crystal, space group, system, theory, remark, result
Pt3Se4Te2, #156, -0.8% strain applied along the [11-20] axis, LDA, -, DOS near EF (about ±0.2 eV) 0.333 states/eV per atom
KYSeTe, #160, -, PET-MAD-S 1.6 (machine-learned potential), -, heat of formation -1.9 eV atom⁻¹
Nb4AlSiC2, #187, -, HISS+SOC, -, DOS near EF (about ±0.2 eV) 0.255 states/eV per atom
Cr2SiMoC4, #156, at the lattice parameters of Ti2SiMoC4, PBEsol, without LO-TO splitting, top zone-centre optical mode 669 cm⁻¹
Ru2Ir2Co, #71, -, HSE06, -, DOS near EF (about ±0.2 eV) 0.641 states/eV per atom; spin polarization near the Fermi level 18.31 %; maximum spin magnetic moment on a single atom 2.181 μ_B
Ti6O, #162, -2% strain applied along the [11-20] axis, PBEsol+DMFT, -, largest paramagnetic-state d-shell local moment at long times 0.142 μ_B; instantaneous d-shell moment (maximum over sites) 1.650 μ_B; QP mass enhancement 1.246
Y3ZrN4, #65, -, HSE06, -, calculated E_gap 0.0 eV
SrAlLaIn, #99, -, LAK, -, DOS near EF (about ±0.2 eV) 0.567 states/eV per atom
Sr2Au3Ge, R-3m, -0.75% biaxial strain in the (0001) plane, MACE-MPA-0 (machine-learned potential), without LO-TO splitting, top zone-centre optical mode 124 cm⁻¹
FrRb2Ag3As2, #166, -, B1WC, -, calculated E_gap 2.0 eV
NaInGeO4, #82, -, SCAN+rVV10, doubtful, hole effective mass mh* harmonically averaged over directions 4.908 m_e
YTiMoIr2, I-4m2, -, r2SCAN, -, heat of formation -0.7 eV atom⁻¹